DFT results

## Ca-doped rock-salt MgO (1 Ca replacing Mg in 16 formula units), stress-free, space group Im-3m, pseudocubic axes a ≤ b ≤ c
DFT-PBEsol results
remark: the same calculation in r2SCAN+rVV10 missed its lab check
soft-mode frequency ω_s in the a direction: 327 1/cm
soft-mode frequency ω_s in the b direction: 327 1/cm
c-axis soft-mode frequency: 327 1/cm
fraction of the a-axis ionic permittivity due to the soft mode: 0.32
soft-mode fraction of the ionic dielectric constant along b: 0.32
fraction of the c-axis ionic permittivity due to the soft mode: 0.32

## perovskite phase of CaHfO₃, (001) film at +1% biaxial strain, space group P21/m, pseudocubic axes a ≤ b
DFT-PBEsol results
remark: the same calculation in r2SCAN+rVV10 missed its lab check; r2SCAN+rVV10 missed a lab check of how strain shifts anatase's soft mode
soft-mode frequency ω_s in the a direction: 108 1/cm
soft-mode frequency ω_s in the b direction: 79 1/cm
c-axis soft-mode frequency: 176 1/cm
fraction of the a-axis ionic permittivity due to the soft mode: 0.12
soft-mode fraction of the ionic dielectric constant along b: 0.35
fraction of the c-axis ionic permittivity due to the soft mode: 0.17

## perovskite SrTiO3 with 4 Ba for Sr in 8 formula units, one quasi-random cell, (001) film at -3% biaxial strain, space group P42mc, pseudocubic axes a ≤ b
DFT-PBEsol results
remark: the same calculation in r2SCAN+rVV10 missed its lab check; for one orientation of the dopants; the cell is polar, so this may be a frozen ferroelectric's response; r2SCAN+rVV10 missed a lab check of how strain shifts anatase's soft mode; omits the quantum motion that keeps real SrTiO3 non-polar
soft-mode frequency ω_s in the a direction: 171 1/cm
soft-mode frequency ω_s in the b direction: 171 1/cm
c-axis soft-mode frequency: 160 1/cm
fraction of the a-axis ionic permittivity due to the soft mode: 0.12
soft-mode fraction of the ionic dielectric constant along b: 0.12
fraction of the c-axis ionic permittivity due to the soft mode: 0.37

## anatase polymorph of TiO₂ with substitution of 1 Ti by Er and 1 O by F in every 8 formula units, lowest arrangement found, stress-free, space group Cmm2, the ideal anatase cell's axes a ≤ b
r²SCAN+rVV10 results
remark: this method missed its lab check; functionals disagree on whether it's polar; the cell is polar, so this may be a frozen ferroelectric's response
soft-mode frequency ω_s in the a direction: 134 1/cm
soft-mode frequency ω_s in the b direction: 46 1/cm
c-axis soft-mode frequency: 261 1/cm
fraction of the a-axis ionic permittivity due to the soft mode: 0.13
soft-mode fraction of the ionic dielectric constant along b: 0.42
fraction of the c-axis ionic permittivity due to the soft mode: 0.11

## TiO₂ crystallized in the anatase phase, (100) film at -1% biaxial strain, space group Imma, the ideal anatase cell's axes
DFT (LDA) results
remark: the same calculation in r2SCAN+rVV10 missed its lab check; r2SCAN+rVV10 missed a lab check of how strain shifts anatase's soft mode
soft-mode frequency ω_s in the a direction: 218 1/cm
soft-mode frequency ω_s in the b direction: 260 1/cm
c-axis soft-mode frequency: 357 1/cm
fraction of the a-axis ionic permittivity due to the soft mode: 0.80
soft-mode fraction of the ionic dielectric constant along b: 0.68
fraction of the c-axis ionic permittivity due to the soft mode: 1

## perovskite BaSnO3, (001) film at +2% biaxial strain, space group Fmmm, pseudocubic axes a ≤ b
DFT (LDA) results
remark: the same calculation in r2SCAN+rVV10 missed its lab check; its symmetry isn't settled; r2SCAN+rVV10 missed a lab check of how strain shifts anatase's soft mode
soft-mode frequency ω_s in the a direction: 127 1/cm
soft-mode frequency ω_s in the b direction: 123 1/cm
c-axis soft-mode frequency: 123 1/cm
fraction of the a-axis ionic permittivity due to the soft mode: 0.36
soft-mode fraction of the ionic dielectric constant along b: 0.38
fraction of the c-axis ionic permittivity due to the soft mode: 0.42

## anatase TiO2 with 1 Si for Ti in 16 formula units, stress-free, space group P-4m2, the ideal anatase cell's axes a ≤ b
DFT (LDA) results
remark: the same calculation in r2SCAN+rVV10 missed its lab check
soft-mode frequency ω_s in the a direction: 245 1/cm
soft-mode frequency ω_s in the b direction: 245 1/cm
c-axis soft-mode frequency: 328 1/cm
fraction of the a-axis ionic permittivity due to the soft mode: 0.13
soft-mode fraction of the ionic dielectric constant along b: 0.13
fraction of the c-axis ionic permittivity due to the soft mode: 0.15

## perovskite phase of CaZrO₃, stress-free, space group Pnma, pseudocubic axes a ≤ b ≤ c
DFT-PBEsol results
remark: the same calculation in r2SCAN+rVV10 missed its lab check
soft-mode frequency ω_s in the a direction: 87 1/cm
soft-mode frequency ω_s in the b direction: 174 1/cm
c-axis soft-mode frequency: 174 1/cm
fraction of the a-axis ionic permittivity due to the soft mode: 0.61
soft-mode fraction of the ionic dielectric constant along b: 0.17
fraction of the c-axis ionic permittivity due to the soft mode: 0.17

## rutile TiO₂ with 1 Ti replaced by Al and 1 interstitial lithium in a supercell of 16 formula units, lowest arrangement found, stress-free, space group Cm, the ideal rutile cell's axes a ≤ b
DFT (LDA) results
remark: the same calculation in r2SCAN+rVV10 missed its lab check; the rutile cell can't hold a distortion that may lower it; undoped rutile TiO2 comes out much too soft
soft-mode frequency ω_s in the a direction: 134 1/cm
soft-mode frequency ω_s in the b direction: 88 1/cm
c-axis soft-mode frequency: 102 1/cm
fraction of the a-axis ionic permittivity due to the soft mode: 0.22
soft-mode fraction of the ionic dielectric constant along b: 0.13
fraction of the c-axis ionic permittivity due to the soft mode: 0.20

## anatase polymorph of TiO₂ with substitution of 1 Ti by Ta and 1 O by N in every 8 formula units, lowest arrangement found, stress-free, space group Cm, the ideal anatase cell's axes a ≤ b
DFT-PBEsol results
remark: the same calculation in r2SCAN+rVV10 missed its lab check
soft-mode frequency ω_s in the a direction: 236 1/cm
soft-mode frequency ω_s in the b direction: 117 1/cm
c-axis soft-mode frequency: 312 1/cm
fraction of the a-axis ionic permittivity due to the soft mode: 0.57
soft-mode fraction of the ionic dielectric constant along b: 0.11
fraction of the c-axis ionic permittivity due to the soft mode: 0.52

## anatase polymorph of TiO₂ with substitution of 1 Ti by Y and 1 O by F in every 16 formula units, lowest arrangement found, stress-free, space group Pm, the ideal anatase cell's axes a ≤ b
DFT (LDA) results
remark: the same calculation in r2SCAN+rVV10 missed its lab check; the cell is polar, so this may be a frozen ferroelectric's response; its symmetry isn't settled
soft-mode frequency ω_s in the a direction: 18 1/cm
soft-mode frequency ω_s in the b direction: 46 1/cm
c-axis soft-mode frequency: 315 1/cm
fraction of the a-axis ionic permittivity due to the soft mode: 0.32
soft-mode fraction of the ionic dielectric constant along b: 0.24
fraction of the c-axis ionic permittivity due to the soft mode: 0.21

## TiO₂ in its rutile form, (111) film strained 50% of the way to the lattice of IrO2, space group C2/m, the ideal rutile cell's axes a ≤ b
DFT (LDA) results
remark: the same calculation in r2SCAN+rVV10 missed its lab check; its symmetry isn't settled; r2SCAN+rVV10 missed a lab check of how strain shifts anatase's soft mode; undoped rutile TiO2 comes out much too soft
soft-mode frequency ω_s in the a direction: 67 1/cm
soft-mode frequency ω_s in the b direction: 67 1/cm
c-axis soft-mode frequency: 67 1/cm
fraction of the a-axis ionic permittivity due to the soft mode: 0.18
soft-mode fraction of the ionic dielectric constant along b: 0.18
fraction of the c-axis ionic permittivity due to the soft mode: 0.59

## BaTiO₃ (perovskite, 8 f.u. cell, 1 Al in place of Ti, 1 F in place of O), lowest arrangement found, stress-free, space group Cm, pseudocubic axes a ≤ b ≤ c
DFT-PBEsol results
remark: the same calculation in r2SCAN+rVV10 missed its lab check; the cell is polar, so this may be a frozen ferroelectric's response
soft-mode frequency ω_s in the a direction: 93 1/cm
soft-mode frequency ω_s in the b direction: 93 1/cm
c-axis soft-mode frequency: 163 1/cm
fraction of the a-axis ionic permittivity due to the soft mode: 0.11
soft-mode fraction of the ionic dielectric constant along b: 0.11
fraction of the c-axis ionic permittivity due to the soft mode: 0.26

## perovskite SrHfO3 with 1 Mg for Hf and 1 O vacancy in 8 formula units, lowest arrangement found, stress-free, space group P1, pseudocubic axes a ≤ b ≤ c
DFT (LDA) results
remark: the same calculation in r2SCAN+rVV10 missed its lab check
soft-mode frequency ω_s in the a direction: 197 1/cm
soft-mode frequency ω_s in the b direction: 250 1/cm
c-axis soft-mode frequency: 211 1/cm
fraction of the a-axis ionic permittivity due to the soft mode: 0.12
soft-mode fraction of the ionic dielectric constant along b: 0.08
fraction of the c-axis ionic permittivity due to the soft mode: 0.13

## TiO₂ in the anatase structure with Ti-site substitution of 6 Hf per 8 f.u., one quasi-random cell, stress-free, space group C2/m, the ideal anatase cell's axes a ≤ b
r²SCAN+rVV10 results
remark: this method missed its lab check
soft-mode frequency ω_s in the a direction: 125 1/cm
soft-mode frequency ω_s in the b direction: 247 1/cm
c-axis soft-mode frequency: 315 1/cm
fraction of the a-axis ionic permittivity due to the soft mode: 0.12
soft-mode fraction of the ionic dielectric constant along b: 0.19
fraction of the c-axis ionic permittivity due to the soft mode: 0.29

## rutile TiO₂ with 4 Al_Ti and 2 V_O per 12-f.u. cell, one quasi-random cell, stress-free, space group Pm, the ideal rutile cell's axes a ≤ b
DFT (LDA) results
remark: the same calculation in r2SCAN+rVV10 missed its lab check; undoped rutile TiO2 comes out much too soft
soft-mode frequency ω_s in the a direction: 69 1/cm
soft-mode frequency ω_s in the b direction: 69 1/cm
c-axis soft-mode frequency: 334 1/cm
fraction of the a-axis ionic permittivity due to the soft mode: 0.18
soft-mode fraction of the ionic dielectric constant along b: 0.18
fraction of the c-axis ionic permittivity due to the soft mode: 0.26

## anatase TiO2 with 1 Mg for Ti and 1 W for Ti in 8 formula units, lowest arrangement found, stress-free, space group P-42m, the ideal anatase cell's axes a ≤ b
DFT-PBEsol results
remark: the same calculation in r2SCAN+rVV10 missed its lab check
soft-mode frequency ω_s in the a direction: 112 1/cm
soft-mode frequency ω_s in the b direction: 112 1/cm
c-axis soft-mode frequency: 338 1/cm
fraction of the a-axis ionic permittivity due to the soft mode: 0.11
soft-mode fraction of the ionic dielectric constant along b: 0.11
fraction of the c-axis ionic permittivity due to the soft mode: 0.84

## RP-type layered perovskite Sr₂TiO₄, (001) film clamped to the lattice of LaNiO3, space group I4/mmm, the ideal Ruddlesden-Popper cell's axes a ≤ b
r²SCAN+rVV10 results
remark: this method missed its lab check; r2SCAN+rVV10 missed a lab check of how strain shifts anatase's soft mode
soft-mode frequency ω_s in the a direction: 177 1/cm
soft-mode frequency ω_s in the b direction: 177 1/cm
c-axis soft-mode frequency: 219 1/cm
fraction of the a-axis ionic permittivity due to the soft mode: 0.39
soft-mode fraction of the ionic dielectric constant along b: 0.39
fraction of the c-axis ionic permittivity due to the soft mode: 0.33

## TiO₂ (anatase, 16 f.u.) with O partially replaced by 1 N and 1 F, lowest arrangement found, stress-free, space group Pmm2, the ideal anatase cell's axes a ≤ b
r²SCAN+rVV10 results
remark: this method missed its lab check
soft-mode frequency ω_s in the a direction: 250 1/cm
soft-mode frequency ω_s in the b direction: 248 1/cm
c-axis soft-mode frequency: 333 1/cm
fraction of the a-axis ionic permittivity due to the soft mode: 0.59
soft-mode fraction of the ionic dielectric constant along b: 0.48
fraction of the c-axis ionic permittivity due to the soft mode: 0.48

## anatase TiO₂:Zn (1 Zn replacing Ti, 1 O vacancy, 16-formula-unit cell), lowest arrangement found, stress-free, space group Pm, the ideal anatase cell's axes a ≤ b
r²SCAN+rVV10 results
remark: this method missed its lab check; the cell is polar, so this may be a frozen ferroelectric's response
soft-mode frequency ω_s in the a direction: 145 1/cm
soft-mode frequency ω_s in the b direction: 137 1/cm
c-axis soft-mode frequency: 325 1/cm
fraction of the a-axis ionic permittivity due to the soft mode: 0.13
soft-mode fraction of the ionic dielectric constant along b: 0.19
fraction of the c-axis ionic permittivity due to the soft mode: 0.54

## rutile TiO₂ with 2 Sr_Ti and 2 V_O per 8-f.u. cell, lowest arrangement found, stress-free, space group P1, the ideal rutile cell's axes a ≤ b
DFT-PBEsol results
remark: the same calculation in r2SCAN+rVV10 missed its lab check; the rutile cell is probably only metastable; the rutile cell is partly reconstructed; functionals give different forms of the rutile cell; undoped rutile TiO2 comes out much too soft
soft-mode frequency ω_s in the a direction: 73 1/cm
soft-mode frequency ω_s in the b direction: 270 1/cm
c-axis soft-mode frequency: 162 1/cm
fraction of the a-axis ionic permittivity due to the soft mode: 0.13
soft-mode fraction of the ionic dielectric constant along b: 0.13
fraction of the c-axis ionic permittivity due to the soft mode: 0.13

## rutile TiO₂ with 2 Ti replaced by Al and 2 interstitial lithium in a supercell of 8 formula units, lowest arrangement found, stress-free, space group C2, the ideal rutile cell's axes a ≤ b
r²SCAN+rVV10 results
remark: this method missed its lab check; undoped rutile TiO2 comes out much too soft
soft-mode frequency ω_s in the a direction: 210 1/cm
soft-mode frequency ω_s in the b direction: 210 1/cm
c-axis soft-mode frequency: 167 1/cm
fraction of the a-axis ionic permittivity due to the soft mode: 0.38
soft-mode fraction of the ionic dielectric constant along b: 0.27
fraction of the c-axis ionic permittivity due to the soft mode: 0.31

## perovskite phase of BaZrO₃, (111) film at 0% biaxial strain, space group P-1, pseudocubic axes a ≤ b ≤ c
DFT-PBEsol results
remark: the same calculation in r2SCAN+rVV10 missed its lab check; its symmetry isn't settled; r2SCAN+rVV10 missed a lab check of how strain shifts anatase's soft mode
soft-mode frequency ω_s in the a direction: 103 1/cm
soft-mode frequency ω_s in the b direction: 103 1/cm
c-axis soft-mode frequency: 113 1/cm
fraction of the a-axis ionic permittivity due to the soft mode: 0.11
soft-mode fraction of the ionic dielectric constant along b: 0.42
fraction of the c-axis ionic permittivity due to the soft mode: 0.45

## perovskite-phase BaTiO₃ with Hf occupying 5 of the Ti sites in 8 formula units, one quasi-random cell, stress-free, space group Amm2, pseudocubic axes a ≤ b ≤ c
DFT-PBEsol results
remark: the same calculation in r2SCAN+rVV10 missed its lab check; the cell is polar, so this may be a frozen ferroelectric's response; its symmetry isn't settled
soft-mode frequency ω_s in the a direction: 97 1/cm
soft-mode frequency ω_s in the b direction: 94 1/cm
c-axis soft-mode frequency: 94 1/cm
fraction of the a-axis ionic permittivity due to the soft mode: 0.22
soft-mode fraction of the ionic dielectric constant along b: 0.11
fraction of the c-axis ionic permittivity due to the soft mode: 0.11

## oxygen-deficient Al-doped rutile TiO₂ (2 Ti-site Al and 1 O vacancy in 8 f.u.), lowest arrangement found, (101) film at +2% biaxial strain, space group P1, the ideal rutile cell's axes
DFT-PBEsol results
remark: the same calculation in r2SCAN+rVV10 missed its lab check; the cell is polar, so this may be a frozen ferroelectric's response; r2SCAN+rVV10 missed a lab check of how strain shifts anatase's soft mode; undoped rutile TiO2 comes out much too soft
soft-mode frequency ω_s in the a direction: 272 1/cm
soft-mode frequency ω_s in the b direction: 244 1/cm
c-axis soft-mode frequency: 123 1/cm
fraction of the a-axis ionic permittivity due to the soft mode: 0.21
soft-mode fraction of the ionic dielectric constant along b: 0.19
fraction of the c-axis ionic permittivity due to the soft mode: 0.67

## perovskite phase of SrSnO₃, (001) film at -1% biaxial strain, space group P21/m, pseudocubic axes a ≤ b
DFT-PBEsol results
remark: the same calculation in r2SCAN+rVV10 missed its lab check; r2SCAN+rVV10 missed a lab check of how strain shifts anatase's soft mode
soft-mode frequency ω_s in the a direction: 153 1/cm
soft-mode frequency ω_s in the b direction: 144 1/cm
c-axis soft-mode frequency: 158 1/cm
fraction of the a-axis ionic permittivity due to the soft mode: 0.18
soft-mode fraction of the ionic dielectric constant along b: 0.31
fraction of the c-axis ionic permittivity due to the soft mode: 0.11

## perovskite phase of SrZrO₃, (110) film at -2% biaxial strain, space group Pnma, pseudocubic axes a ≤ b
DFT (LDA) results
remark: the same calculation in r2SCAN+rVV10 missed its lab check; r2SCAN+rVV10 missed a lab check of how strain shifts anatase's soft mode
soft-mode frequency ω_s in the a direction: 166 1/cm
soft-mode frequency ω_s in the b direction: 166 1/cm
c-axis soft-mode frequency: 149 1/cm
fraction of the a-axis ionic permittivity due to the soft mode: 0.11
soft-mode fraction of the ionic dielectric constant along b: 0.11
fraction of the c-axis ionic permittivity due to the soft mode: 0.25

## RP-type layered perovskite Ca₂HfO₄, (001) film at +2% biaxial strain, space group Pbca, the ideal Ruddlesden-Popper cell's axes a ≤ b
DFT-PBEsol results
remark: the same calculation in r2SCAN+rVV10 missed its lab check; r2SCAN+rVV10 missed a lab check of how strain shifts anatase's soft mode
soft-mode frequency ω_s in the a direction: 198 1/cm
soft-mode frequency ω_s in the b direction: 198 1/cm
c-axis soft-mode frequency: 175 1/cm
fraction of the a-axis ionic permittivity due to the soft mode: 0.11
soft-mode fraction of the ionic dielectric constant along b: 0.11
fraction of the c-axis ionic permittivity due to the soft mode: 0.22

## (110)-oriented rock-salt SrO/BaO superlattice, 2 and 1 cation planes in turn, stress-free, space group Immm, pseudocubic axes a ≤ b
r²SCAN+rVV10 results
remark: this method missed its lab check
soft-mode frequency ω_s in the a direction: 77 1/cm
soft-mode frequency ω_s in the b direction: 77 1/cm
c-axis soft-mode frequency: 149 1/cm
fraction of the a-axis ionic permittivity due to the soft mode: 0.22
soft-mode fraction of the ionic dielectric constant along b: 0.22
fraction of the c-axis ionic permittivity due to the soft mode: 0.88

## rutile TiO2 with 2 Al for Ti and 1 O vacancy in 16 formula units, lowest arrangement found, (110) film at +1% biaxial strain, space group Cm, the ideal rutile cell's axes a ≤ b
r²SCAN+rVV10 results
remark: this method missed its lab check; the rutile cell can't hold a distortion that may lower it; for one orientation of the dopants; the cell is polar, so this may be a frozen ferroelectric's response; r2SCAN+rVV10 missed a lab check of how strain shifts anatase's soft mode; undoped rutile TiO2 comes out much too soft
soft-mode frequency ω_s in the a direction: 79 1/cm
soft-mode frequency ω_s in the b direction: 79 1/cm
c-axis soft-mode frequency: 66 1/cm
fraction of the a-axis ionic permittivity due to the soft mode: 0.24
soft-mode fraction of the ionic dielectric constant along b: 0.24
fraction of the c-axis ionic permittivity due to the soft mode: 0.57

## RP-type layered perovskite Ca₂ZrO₄, (001) film at 0% biaxial strain, space group Pbca, the ideal Ruddlesden-Popper cell's axes a ≤ b
DFT-PBEsol results
remark: the same calculation in r2SCAN+rVV10 missed its lab check; r2SCAN+rVV10 missed a lab check of how strain shifts anatase's soft mode
soft-mode frequency ω_s in the a direction: 90 1/cm
soft-mode frequency ω_s in the b direction: 90 1/cm
c-axis soft-mode frequency: 198 1/cm
fraction of the a-axis ionic permittivity due to the soft mode: 0.14
soft-mode fraction of the ionic dielectric constant along b: 0.14
fraction of the c-axis ionic permittivity due to the soft mode: 0.33

## 8-formula-unit perovskite SrTiO₃ cell containing 1 Ca in place of Ti and 1 vacant O site, lowest arrangement found, stress-free, space group P1, pseudocubic axes a ≤ b ≤ c
DFT (LDA) results
remark: the same calculation in r2SCAN+rVV10 missed its lab check; the cell is polar, so this may be a frozen ferroelectric's response; omits the quantum motion that keeps real SrTiO3 non-polar
soft-mode frequency ω_s in the a direction: 222 1/cm
soft-mode frequency ω_s in the b direction: 87 1/cm
c-axis soft-mode frequency: 90 1/cm
fraction of the a-axis ionic permittivity due to the soft mode: 0.13
soft-mode fraction of the ionic dielectric constant along b: 0.18
fraction of the c-axis ionic permittivity due to the soft mode: 0.16